First-principles data

N on O's site with added H (charge 0; 2.4 Å into the amorphous In3GaZn2O8 from the interface; nearest its centre are H at 0.5 Å, N at 0.5 Å and Zn at 2.1 Å) in a stack of amorphous In₃GaZn₂O₈ capped with amorphous HfO₂ was studied in PBEsol on HSE06 geometries (remark: atoms' shifts narrowly missed their lab check; one small model of the interface; a lower structure may be missing), where its Zn 2p ΔBE due to the defect (initial state, single atom, r = 2.1 Å from the defect centre) equals 0.33 eV, its defect-induced In 3d core-level binding energy shift (initial-state approximation, single atom at 2.3 Å from the defect centre, lower-valued of 2 groups there) equals -0.08 eV, its initial-state In 3d BE shift due to the defect for the atom with the higher of 2 distinct values 2.3 Å from its center equals 0.09 eV, its O 1s ΔBE due to the defect (initial state, single atom, r = 2.8 Å from the defect centre) equals 0.01 eV, its In 3d ΔBE due to the defect (initial state, single atom, r = 2.8 Å from the defect centre) equals 0.29 eV and its defect-induced ΔEB(O 1s) (initial state, averaged over 2 atoms 2.9 Å from the defect center, lower of 2 distinct values there) equals -0.07 eV. An O vacancy with added 2 H (charge +4; 1.2 Å into the amorphous InGaZn4O7 from the interface; nearest its centre are O at 1.4 Å, H at 1.7 Å and Zn at 2.0 Å) in a stack of amorphous InGaZn₄O₇ capped with amorphous HfO₂ was studied in PBEsol on HSE06 geometries (remark: atoms' shifts narrowly missed their lab check; one small model of the interface; includes a wider rearrangement of the stack; the passivant doesn't stay bonded at the defect), where its Zn 2p ΔBE due to the defect (initial state, single atom, r = 4.7 Å from the defect centre) equals 0.65 eV. An O vacancy with added 2 F (charge 0; 1.3 Å into the amorphous InGaZnO4 from the interface; nearest its centre are F at 1.1 Å, F at 1.3 Å and In at 2.3 Å) in a stack of amorphous SiO2 on amorphous InGaZnO4 was studied in PBEsol on HSE06 geometries (remark: atoms' shifts narrowly missed their lab check; one small model of the interface), where its Zn 2p ΔBE due to the defect (initial state, single atom, r = 3.0 Å from the defect centre) equals -0.49 eV, its O 1s ΔBE due to the defect (initial state, single atom, r = 3.1 Å from the defect centre) equals 0.11 eV, its O 1s ΔBE due to the defect (initial state, single atom, r = 3.3 Å from the defect centre) equals 0.14 eV, its defect-induced ΔEB(O 1s) (initial state, averaged over 2 atoms 3.4 Å from the defect center, lower of 2 distinct values there) equals -0.10 eV, its initial-state O 1s BE shift due to the defect for the atom with the higher of 2 distinct values 3.4 Å from its center equals -0.02 eV and its O 1s ΔBE due to the defect (initial state, single atom, r = 3.6 Å from the defect centre) equals 0.04 eV.